Calculated properties

Within r²SCAN+SOC, B1 Nb1 Ru1 in Pmma, No. 51 (relaxed using the r2SCAN functional, b the shortest axis and a the longest) is found to have a ballistic conductance per area (across the (111) plane) of 0.662 ×10¹⁵ S/m². gaseous BCl2(PH3) (name: dichloro(phosphine)boron) was studied in binary-encounter-Bethe (BEB) theory on Hartree-Fock orbitals with an ωB97M-V threshold (remark: not checked against measurements), where its total electron-impact ionization cross section at 8 eV equals 0.323 Å², its total electron-impact ionization cross section at 10 eV equals 0.736 Å², its total electron-impact ionization cross section at 12 eV equals 1.10 Å², its total electron-impact ionization cross section at 15 eV equals 2.52 Å², its total electron-impact ionization cross section at 20 eV equals 5.54 Å² and its total electron-impact ionization cross section at 30 eV equals 9.61 Å².